Calculated properties

HfNi2Si2 (hafnium nickel silicide) (space group I4/mmm, No. 139), bismuth on the silicon site (Bi_Si), 1 in 10; DFT-PBE (remark: doubtful: it includes the strain energy of another functional's geometry); substitution energy E_sub: 3.5 eV